crystal  space group  functional  remark  result
Au3La3Y2  Immm, #71  DFT-r2SCAN  -  D(EF) 0.85 per eV per atom
YNi3Ga2  P6/mmm  DFT-r2SCAN  -  D(EF) 0.47 per eV per atom
Cl6ErInPb  P-31c, #163  DFT-HSE06  4f levels left out  calculated band gap 4.31 eV
CaGa2Al4  Cmmm  DFT-r2SCAN  -  R(450 nm) 71 %; R(550 nm) 64 %; R(633 nm) 64 %; R(650 nm) 65 %
O6ScTaTi  P42nm, #102  DFT-r2SCAN  -  Ti quadrupolar coupling magnitude 11.0 MHz; highest ν_NQR(Ti) 2.35 MHz; Ta-site Vzz -14.4 ×10²¹ V/m²; ηQ(Ta) 0.39; Ta quadrupolar coupling magnitude 1100 MHz; highest ν_NQR(Ta) 232 MHz
SrIrPt  Imma  DFT-r2SCAN  -  Ir magnetic moment 0.14 μ_B
Sn6TmV6  P6/mmm, #191  DFT-r2SCAN  -  number of electrons in occupied 5p states per Sn atom 2.9; occupied Sn 5p band centre relative to EF -3.03 eV
Au2Ca8Sn  C2/m, #12  DFT-r2SCAN  -  ε2^inter(3 eV) 5.2; ε2^inter(5 eV) 3.6